Simulation summary

compound & symmetry & method & remark & formation energy [eV per atom] \\
\hline
HfSnS$_{3}$Te & P3m1, trigonal & vdW-DF2 & - & -0.93 \\
PbSnS$_{2}$ & C2/m, monoclinic & SOGGA11 & - & -0.39 \\
B$_{6}$SbP$_{5}$ & P31m, trigonal & r2SCAN+D3(BJ) & - & -0.31 \\
In3GaP4 & Pm & WC & doubtful: it includes the strain energy of another functional's geometry & -0.24 \\
GaAl$_{6}$Sb$_{4}$As$_{3}$ & R3m, rhombohedral & SCAN+rVV10 & doubtful: it includes the strain energy of another functional's geometry & -0.30 \\
WCu$_{5}$ & R32, rhombohedral & SevenNet-0 (machine-learned potential) & - & 0.28 \\
AgSbSn & I4mm, tetragonal & LDA & - & 0.11 \\
TiSi$_{2}$C$_{3}$ & P6$_{3}$mc, hexagonal & SOGGA11 & - & -0.26 \\